Simulation summary

- (010)-oriented monoclinic Al2CoMn5Ta4 surface (C2/m, No. 12): r2SCAN E_surf 2.58 J/m^2
- (010)-oriented monoclinic FeCoTe2 surface (Pc, No. 7): r2SCAN E_surf 0.56 J/m^2
- Ni12Al11Si (P-3m1), (21-30) surface, no spin: r2SCAN E_surf 1.88 J/m^2
- (111)-oriented orthorhombic Rh2BiO6 surface (Pnnm, No. 58): r2SCAN E_surf 1.20 J/m^2